Calculated properties

At the BLYP+D3(BJ) level, Cd5S2SeTe2 (space group No. 8) shows a V/N of 29 Å^3/atom. According to SevenNet-l3i5 (machine-learned potential), RbNdO2 (space group No. 166) has a formation energy per atom of -2.6 eV atom⁻¹. At the r2SCAN+D3(BJ)-ATM+SOC level, TaSn4S6Se4 (space group P3m1) shows a formation energy per atom of -0.6 eV atom⁻¹. According to PET-MAD-S 1.6 (machine-learned potential), MgSc2Se2Te2 (space group No. 5) has a G_H of 9.13 GPa, an aggregate Young's modulus Y (VRH) of 24.17 GPa, a ν (Hill average) of 0.324, a longitudinal sound velocity v_l (polycrystalline) of 3.051 km/s, a speed of sound (shear waves, polycrystal) of 1.556 km/s and an elastic Debye temperature θ_D of 161.5 K.